When trigonal zirconium niobium aluminum carbide (ZrNbAlC) [P3̄m1] is calculated with r2SCAN meta-GGA, the shear modulus G is 109.1 GPa and the elastic modulus is 264 GPa.
When Si5TeO12 [C2] is calculated with HSE06 hybrid DFT, the calculated E_gap is 5.70 eV.
When orthorhombic calcium gadolinium chromium oxide (CaGdCrO₄) [Aem2] is calculated with r2SCAN meta-GGA, the magnetization M is 0.00 μB per atom.
When Li3SbSe3 [R3c] is calculated with HSE06 hybrid DFT, the calculated E_gap is 2.81 eV.
We ran r2SCAN meta-GGA on tetragonal intermetallic MgPd [P4/mmm] (no spin) and found that its shear modulus G is 38 GPa and its elastic modulus is 102 GPa.
When monoclinic Ge₄O₉Rb₂ [C2/m] is calculated with r2SCAN meta-GGA, the calculated smallest direct band-gap energy E_g,dir is 3.07 eV.
When MnCO3 [Pnma] (transition: Néel) is calculated with r2SCAN+U fit to orders, Monte Carlo, the T_N (fit to magnetic configurations) is 29 K. As measured, MnCO3 (R-3c) has a Néel temperature of 31.6 K.
When Ni2P [P-62m] is calculated with DFT (PBE), the E_f is -0.49 eV per atom. As measured, Ni2P (P-62m) has a formation enthalpy of -44 kcal/mol, or -0.636 eV/atom (298 K).